Relaxed structures from a DFT study of a vacancy of S next to a vacancy of S in ZnS (F-43m)

They can include metastable forms, forms that only their symmetry keeps from distorting, and reference structures, such as a clean host or a free molecule. Many lattices were held, and may come from another functional. Learned potentials proposed many of the starting structures, and made any amorphous part.

A supercell with the defect (106 S and 108 Zn atoms, charge +2), relaxed in r2SCAN:
214
Lattice="0 16.1704 0 -16.1704 0 0 0 0 16.1704" pbc="T T T"
Zn -10.781 0.003 0.002
Zn -13.475 2.718 0.01
Zn -8.106 2.691 -0.001
Zn -10.806 5.405 0.011
Zn -16.136 5.45 0.011
Zn -13.515 8.084 0.032
Zn -8.101 8.099 0.003
Zn -10.796 10.783 0.012
Zn -5.382 10.804 0.032
Zn -8.082 13.475 0.004
Zn -2.706 13.469 0.012
Zn -16.159 16.163 -0.001
Zn -5.399 16.159 0.001
Zn -0.048 10.78 0.094
S -14.819 1.351 1.348
S -4.041 1.351 1.348
S -1.306 4.016 1.317
S -9.441 6.749 1.346
S -6.728 9.43 1.349
S -9.434 12.125 1.345
S -12.126 14.816 1.346
S -1.34 14.82 1.34
S -9.441 1.355 1.359
S -6.738 4.047 1.355
S -12.188 4.105 1.371
S -4.039 6.76 1.358
S -15.024 6.918 1.42
S -12.152 9.441 1.355
S -3.917 12.015 1.37
S -14.822 12.134 1.365
S -6.702 14.787 1.356
Zn -0.162 8.948 2.064
Zn -3.001 5.025 2.367
Zn -2.316 10.612 2.483
Zn -0.005 2.643 2.715
Zn -10.804 2.728 2.683
Zn -5.43 2.652 2.694
Zn -8.108 5.399 2.684
Zn -13.555 5.522 2.664
Zn -10.78 8.111 2.68
Zn -5.417 8.114 2.731
Zn -13.477 10.786 2.729
Zn -8.097 10.78 2.685
Zn -5.316 13.418 2.668
Zn -16.151 13.506 2.706
Zn -10.782 13.467 2.693
Zn -8.082 16.143 2.676
Zn -2.698 16.148 2.675
Zn -13.46 16.168 2.685
S -3.915 9.443 3.929
S -12.112 1.344 4.031
S -6.752 1.33 4.046
S -1.347 1.32 4.044
S -14.819 4.048 4.009
S -9.442 4.057 4.037
S -12.143 6.763 4.022
S -6.746 6.752 4.036
S -14.931 9.419 3.972
S -9.436 9.441 4.039
S -12.131 12.13 4.05
S -6.714 12.114 4.011
S -1.326 12.115 4.002
S -14.804 14.835 4.049
S -9.424 14.807 4.035
S -4.033 14.808 4.029
S -4.058 4.026 4.074
Zn -13.506 8.115 5.314
Zn -5.353 10.801 5.334
Zn -2.687 2.632 5.388
Zn -13.438 2.668 5.383
Zn -8.105 2.694 5.381
Zn -10.795 5.409 5.372
Zn -5.438 5.41 5.388
Zn -8.103 8.106 5.395
Zn -16.131 10.837 5.361
Zn -10.784 10.785 5.392
Zn -13.457 13.489 5.403
Zn -8.068 13.457 5.373
Zn -2.686 13.454 5.358
Zn -5.395 16.143 5.378
Zn -16.154 16.151 5.407
Zn -10.758 16.16 5.384
Zn -15.849 5.06 5.731
Zn -2.995 8.414 5.704
S -9.433 1.349 6.738
S -4.051 1.333 6.734
S -14.819 1.358 6.736
S -6.744 4.045 6.731
S -12.133 4.055 6.729
S -9.443 6.747 6.726
S -14.814 6.773 6.748
S -12.163 9.431 6.704
S -6.694 9.435 6.698
S -14.813 12.141 6.745
S -9.423 12.121 6.727
S -4.023 12.113 6.719
S -12.113 14.831 6.742
S -6.736 14.809 6.731
S -1.349 14.805 6.723
S -1.382 4.018 6.764
S -4.046 6.718 6.751
S -1.306 9.465 6.753
Zn -13.459 0.003 8.093
Zn -16.165 2.652 8.133
Zn -10.782 2.696 8.085
Zn -5.406 2.682 8.082
Zn -13.438 5.397 8.12
Zn -8.11 5.39 8.078
Zn -2.689 5.397 8.145
Zn -10.797 8.103 8.062
Zn -5.428 8.089 8.12
Zn -0.013 8.084 8.132
Zn -13.463 10.792 8.084
Zn -8.064 10.777 8.062
Zn -2.686 10.817 8.122
Zn -16.157 13.494 8.09
Zn -10.765 13.471 8.086
Zn -5.387 13.459 8.071
Zn -2.699 16.143 8.077
Zn -8.085 16.161 8.081
S -6.743 1.344 9.433
S -1.356 1.318 9.445
S -12.125 1.356 9.437
S -14.821 4.049 9.432
S -9.441 4.047 9.435
S -4.053 4.035 9.435
S -6.76 6.734 9.439
S -12.118 6.757 9.443
S -14.816 9.438 9.431
S -9.438 9.442 9.411
S -4.043 9.436 9.426
S -12.122 12.128 9.434
S -6.734 12.124 9.423
S -1.337 12.148 9.443
S -14.814 14.83 9.44
S -9.429 14.822 9.434
S -4.048 14.811 9.428
S -1.347 6.739 9.46
Zn -10.776 0 10.783
Zn -13.466 2.695 10.792
Zn -8.097 2.689 10.781
Zn -2.708 2.671 10.784
Zn -16.152 5.387 10.804
Zn -10.778 5.395 10.795
Zn -5.415 5.378 10.784
Zn -13.466 8.105 10.794
Zn -8.116 8.098 10.781
Zn -2.714 8.097 10.792
Zn -16.152 10.799 10.774
Zn -10.779 10.782 10.789
Zn -5.396 10.79 10.779
Zn -13.462 13.479 10.787
Zn -8.085 13.471 10.778
Zn -2.7 13.487 10.792
Zn -16.162 16.152 10.808
Zn -5.4 16.158 10.777
S -4.05 1.335 12.136
S -14.82 1.355 12.138
S -9.437 1.351 12.136
S -6.752 4.041 12.138
S -1.344 4.03 12.121
S -12.133 4.054 12.139
S -4.053 6.735 12.125
S -14.818 6.751 12.137
S -9.449 6.752 12.145
S -6.75 9.443 12.121
S -1.347 9.444 12.111
S -14.82 12.129 12.137
S -9.428 12.128 12.133
S -4.045 12.129 12.132
S -12.124 14.827 12.135
S -6.74 14.818 12.132
S -12.141 9.447 12.152
S -1.341 14.8 12.152
Zn -2.706 5.36 13.437
Zn -16.158 8.124 13.446
Zn -5.42 8.085 13.444
Zn -2.675 10.797 13.45
Zn -13.467 0.005 13.483
Zn -16.158 2.704 13.487
Zn -10.786 2.698 13.484
Zn -5.41 2.678 13.474
Zn -13.471 5.403 13.489
Zn -8.111 5.388 13.478
Zn -10.802 8.096 13.5
Zn -13.498 10.789 13.505
Zn -8.09 10.789 13.492
Zn -16.163 13.451 13.505
Zn -10.776 13.477 13.479
Zn -5.397 13.478 13.482
Zn -2.7 16.15 13.474
Zn -8.091 16.167 13.477
S -6.744 1.345 14.836
S -1.336 1.333 14.81
S -12.135 1.361 14.839
S -4.042 4.043 14.824
S -14.832 4.072 14.843
S -9.451 4.055 14.841
S -1.329 6.731 14.784
S -6.748 6.751 14.82
S -9.44 9.44 14.834
S -4.05 9.454 14.807
S -12.129 12.126 14.827
S -6.724 12.122 14.839
S -14.819 14.819 14.826
S -9.43 14.822 14.833
S -4.041 14.813 14.835
S -12.161 6.759 14.853
S -14.879 9.449 14.873
S -1.35 12.089 14.867
Zn -2.875 7.893 15.928
Zn -2.695 2.651 16.128
Zn -5.442 5.37 16.13
Zn -13.468 13.475 16.163
